First-principles data

tetragonal ordered GaSb0.5P0.5 (I-42d), gap: HSE06, wavelength: 589, thickness: 500 by r²SCAN+rVV10 with independent particles and HSE06's gap, where absorption reaches 1 per μm (remark: by direct transitions alone, 0.22 eV above the indirect gap) => absorption onset (α = 1 μm⁻¹) 1.84 eV
rhombohedral ordered Mg0.25Cd0.75Cl2 (R-3m), gap: HSE06, wavelength: 589, thickness: 500 by r²SCAN+rVV10 with independent particles and HSE06's gap, where absorption reaches 1 per μm => absorption onset (α = 1 μm⁻¹) 5.35 eV
tetragonal magnesium thioaluminate (I-4), gap: HSE06, wavelength: 589, thickness: 500 by r²SCAN with independent particles and HSE06's gap, where absorption reaches 1 per μm (remark: by direct transitions alone, 0.52 eV above the indirect gap) => absorption onset (α = 1 μm⁻¹) 4.97 eV
Ruddlesden-Popper SrLa2Al2O7 (I4/mmm), gap: HSE06, wavelength: 589, thickness: 500 by r²SCAN with independent particles and HSE06's gap, where absorption reaches 1 per μm (remark: by direct transitions alone, 1.12 eV above the indirect gap) => absorption onset (α = 1 μm⁻¹) 5.52 eV
LiYF4 (I41/a), gap: HSE06, wavelength: 589, thickness: 500 by r²SCAN with independent particles and HSE06's gap, where absorption reaches 1 per μm => absorption onset (α = 1 μm⁻¹) 10.35 eV